At the r²SCAN+rVV10 level, Cs3KCl4 (Cmmm) shows an E_f of -2.3 eV atom⁻¹.
At the r2SCAN level, Sc2SbSe (Pnma) shows an E_f of -1.5 eV atom⁻¹.
According to r²SCAN+rVV10, C30H41KO6Si (R3m) has an E_f of -0.2 eV atom⁻¹.
According to r2SCAN, V2NiPt8 (Immm) has an E_f of -0.3 eV atom⁻¹.
According to r²SCAN+U, Cu3Cr4(PO4)6 (P-1) has an E_f of -2.2 eV atom⁻¹.
According to r²SCAN+rVV10, Ag2BiTe3 (Cmcm) has an E_f of -0.1 eV atom⁻¹.
At the r2SCAN level, Ba2NiN2 (I4/mmm) shows an E_f of -0.6 eV atom⁻¹.
At the r2SCAN level, La3Ga4Si4 (C2/m) shows an E_f of -0.6 eV atom⁻¹.
At the r2SCAN level, YFe4Ge2 (P42/mnm) shows an E_f of -0.3 eV atom⁻¹.
According to r²SCAN+rVV10, K2NaIBr6 (P-1) has an E_f of -1.1 eV atom⁻¹.
At the r2SCAN level, Ca3Ni2Ga4 (C2/m) shows an E_f of -0.5 eV atom⁻¹.
At the r2SCAN level, NbFe2Pt9 (P4/mmm) shows an E_f of -0.4 eV atom⁻¹.